Task: estimate the r²SCAN result for NaSCN (sodium thiocyanate) (space group No. 31).
Answer: magnetic moment per atom 0.00 μ_B/atom